Computed values

Q: What does OFR2 give for SrNiSnPb2 (No. 107) (remark: doubtful: it includes the strain energy of another functional's geometry)?
A: The mixing enthalpy with respect to I4mm SrNiPb3 and I4mm SrNiSn3 is 5.503 meV per atom.